Simulation summary

Ca2ZrO4 in Pbca
functional: r²SCAN
bulk modulus: 131 GPa